{"compound": "trigonal Al2InNP2", "space_group": "P3m1", "method": "MN15-L", "mean electron mass [m_e]": 0.13}
{"compound": "hexagonal Na2ZrF6 (sodium zirconium fluoride)", "space_group": "P-62m", "method": "TASK", "remark": "doubtful", "mean electron mass [m_e]": 2.78}
{"compound": "monoclinic HgAg2SiSeTe3", "space_group": "Cm", "method": "SG4", "remark": "doubtful: the gap is so narrow that the bands may be inverted", "mean electron mass [m_e]": 0.16}
{"compound": "tetragonal Al2InP2Sb", "space_group": "I-4m2", "method": "DFT-PBEsol", "mean electron mass [m_e]": 0.19}
{"compound": "tetragonal Zn3Se2Te", "space_group": "I-4m2", "method": "SCAN", "mean electron mass [m_e]": 0.11}
{"compound": "trigonal InCdBiBr6 (indium cadmium bismuth bromide)", "space_group": "P312", "method": "DFT-PBEsol", "mean electron mass [m_e]": 0.90}
{"compound": "orthorhombic Al4InAs3P2", "space_group": "Imm2", "method": "DFT-r2SCAN", "mean electron mass [m_e]": 0.38}
{"compound": "rhombohedral Ra4SbP3H4", "space_group": "R3m", "method": "DFT-HSE06", "mean electron mass [m_e]": 0.50}
{"compound": "PbHg3Te4", "space_group": "P-43m", "method": "DFT-HSE06", "mean electron mass [m_e]": 0.20}
{"compound": "tetragonal Cs2AlF5 (cesium aluminum fluoride)", "space_group": "P4/mmm", "method": "DFT-PBEsol", "mean electron mass [m_e]": 0.61}
{"compound": "W4Te5Se3", "space_group": "Cm", "method": "EV93", "remark": "doubtful", "mean electron mass [m_e]": 0.51}
{"compound": "NaCuHgSiS4", "space_group": "I-4", "method": "DFT-HSE06", "mean electron mass [m_e]": 0.24}
{"compound": "orthorhombic Na2AgBi intermetallic", "space_group": "Cmcm", "method": "DFT-PBEsol", "mean electron mass [m_e]": 0.15}
{"compound": "tetragonal SnHg2SiP4", "space_group": "I-4", "method": "vdW-DF-C09", "mean electron mass [m_e]": 0.05}
{"compound": "MgLu2HfO6", "space_group": "R-3", "method": "TASK", "mean electron mass [m_e]": 0.72}
{"compound": "orthorhombic Sr2OBr2", "space_group": "Ibam", "method": "DFT (LDA)", "mean electron mass [m_e]": 0.32}